At the r²SCAN+rVV10 level, the band of the O-H stretch of weakly hydrogen-bonded OH bonded to Si (2 modes per cell) at the reacting site before the step B-O-H* + HfCl4 → B-O-HfCl3* + HCl (earlier: BCl3 binds at O-H and loses Cl as HCl, then H2O replaces the grafted group's Cl with OH, releasing HCl (twice)) on (101) surface of α-cristobalite SiO$_2$ with 4.9 Q³ silanols/nm² (cell covering 1.6 square nanometres) (remark: such values missed their lab check in r2SCAN+rVV10; rough for a hydrogen-bonded group) shows an anharmonic wavenumber (Morse estimate) of 3555 cm-1.
At the r²SCAN+rVV10 level, the band of the O-H stretch of weakly hydrogen-bonded OH bonded to three La (the lower in wavenumber of 2 such; one mode per cell) at the reacting site before the step O-H* + O-HfCl3* → (O)2HfCl2* + HCl (earlier: HfCl4 binds at O-H and loses Cl as HCl) on hydroxylated hexagonal La2O3(0001), with 10.0 OH per nm² (1.2 nm² cell) (remark: such values missed their lab check in r2SCAN+rVV10; one of several forms of this termination; rough for a hydrogen-bonded group) shows an anharmonic wavenumber (Morse estimate) of 3480 cm-1.
According to r²SCAN+rVV10, the band of the N-H stretch of weakly hydrogen-bonded NH2 bonded to Si (one mode per cell) at the reacting site after the step N-H* + HfI4 → N-HfI3* + HI on (0001) surface of β-Si$_3$N$_4$ bearing 6.0 NH$_2$ and 6.0 NH per square nanometer (cell covering 1.5 square nanometres) (remark: such values missed their lab check in r2SCAN+rVV10; the product may have lower forms; rough for a hydrogen-bonded group) has an anharmonic wavenumber (Morse estimate) of 3260 cm-1.